Simulation summary

Q: What does RPBE + dilute-defect thermodynamics give for Si on Pd's site in Pd2Si [P-62m] (the 3g Pd site) (remark: not checked against measurements; the crystal distorts easily, so it may depend on the cell; may depend on the cell's size)?
A: The effective defect formation energy in the stoichiometric compound at low temperature is 1.82 eV.

Task: estimate the RPBE + dilute-defect thermodynamics result for Ti vacancy in Al2Ti [Cmmm] (with the a axis shorter than b) (remark: not checked against measurements).
Answer: effective defect formation energy in the stoichiometric compound at low temperature 1.22 eV

Q: What does r2SCAN + dilute-defect thermodynamics give for the Pt vacancy (VPt) in diplatinum silicide [I4/mmm, No. 139] (remark: not checked against measurements)?
A: The effective defect formation energy in the stoichiometric compound at low temperature is 1.13 eV.

Task: estimate the RPBE + dilute-defect thermodynamics result for the Al vacancy (VAl) in ZrAl [Cmcm, No. 63] (remark: not checked against measurements; it's magnetic in only some functionals).
Answer: effective defect formation energy in the stoichiometric compound at low temperature 2.01 eV